## amorphous HfO2 surface with an OH density of 6.7 nm⁻², reaction C6H5S* + H2O → PhSH + OH* at a full inhibitor layer of benzenethiol (bound by PhSH + OH* → C6H5S* + H2O; 4.2 per nm²), 1.19 nm² surface unit cell
optB88-vdW//r²SCAN+rVV10 results
remark: r2SCAN+rVV10 missed its lab check on layers' densities and losses; a higher saddle may lie on the way; an unconfirmed saddle; one patch of a glass that a learned potential made; the top comes before the co-reactant splits
activation barrier (from the adsorbed state): 1.28 eV
transition-state energy (relative to the separated reactants): 0.24 eV